DFT results

MACE-MPA-0+D3(BJ) (machine-learned potential) gives PbHgSeTe (R3m, no. 160) (remark: without LO-TO splitting) a top optical phonon of 140 cm-1. PBEsol predicts that Mo$_4$Se$_7$S (Cm, no. 8) has a hole mass (harmonic mean over directions) of 0.847 m_e. PET-OMat-S (machine-learned potential) predicts that FeNi$_2$ (I4/mmm, no. 139) (remark: without LO-TO splitting) has a top optical phonon of 281 cm-1. rev-vdW-DF2 predicts that Pb$_4$SSe$_3$ (Pmm2, no. 25) has an energy of formation of -0.59 eV/atom. LDA gives Al (I41/amd) a density of states within about 0.2 eV of the Fermi level of 0.489 states/eV per atom and a mean Fermi velocity of 13.81 10⁵ m/s. mBJ predicts that CsAgF2 (P4/mmm) has a mean electron mass of 0.62 m_e. PBEsol predicts that rhombohedral antimony (ε$_{biax}$ = -1% in the (0001) plane) has a lattice constant a of 4.283 Å, a lattice constant c of 11.16 Å, a density of 6.843 g/cm³, a mean distance to the nearest neighbour of 2.922 Å, a shortest distance from Sb to its first shell of neighbours of 2.922 Å and a longest distance from Sb to its first shell of neighbours of 3.286 Å. Measurements on unstrained Sb (A7, R-3m) find a = 4.301, c = 11.232 Å (78 K). Measurements on unstrained Sb (R-3m) find a density of 6.7 g/cm³ (cast). PBEsol gives Ca$_2$AsCl (P3m1, no. 156) (ε$_{biax}$ = +1.5% in the (0001) plane) a static permittivity of 10.2.